transition-state theory on rev-vdW-DF2//r2SCAN+rVV10 (no better than guessing on published processes) gives the initial uptake of tetrakis(dimethylamido)hafnium after the inhibitor benzotriazole (100 Pa; a layer with a one-molecule gap in each cell wherever it stays) on adsorbate-free W(110) against non-crystalline Si3N4 with 4.3 NH2 and 4.3 NH per square nanometre (precursor partial pressure 10 Pa) (remark: this method missed its lab check on sticking probabilities; first steps on ideal surfaces, not a film's selectivity; one patch of a glass that a learned potential made; the slab has a lower form; this approach missed its lab check on selectivity; uptake on Si3N4 may be too low; uptake on W(110) may be too high) a decadic logarithm of the uptake rate ratio r(W(110))/r(Si3N4) at 150 °C of 21.9, a decadic logarithm of the uptake rate ratio r(W(110))/r(Si3N4) at 250 °C of 19.7 and a decadic logarithm of the uptake rate ratio r(W(110))/r(Si3N4) at 350 °C of 18.2.